[r2SCAN meta-GGA] InP (F4̄3m), substitutional C on the In site at the In-core 90° Shockley partial, Burgers vector 1/6⟨112⟩, line along ⟨110⟩, glide plane (111), core structure: glide set, with the double-period reconstruction, one defect per 16.7 Å of line: nearest-neighbor distance of C at the dislocation core, charge state +2 = 1.81 Å, net atomic charge of C at the dislocation core from Löwdin population analysis, charge state +2 = -0.55 e, Hirshfeld magnetic moment of C at the dislocation core in charge state +2 = 0.34 μB, distance from the dislocation core center to the most stable site, q = +2 = 1.2 Å, percentage excess in Voronoi volume, in the pristine core, at its preferred site in charge state +2 = 4.5 %
[r2SCAN meta-GGA] AlAs (F4̄3m), substitutional C on the As site at the As-core 90° Shockley partial, Burgers vector 1/6⟨112⟩, line along ⟨110⟩, glide plane (111), core structure: glide set, with the double-period reconstruction, one defect per 16.1 Å of line: nearest-neighbor distance of C in bulk, q = -1 = 2.02 Å, Löwdin charge of C in the bulk, charge state -1 = -1.05 e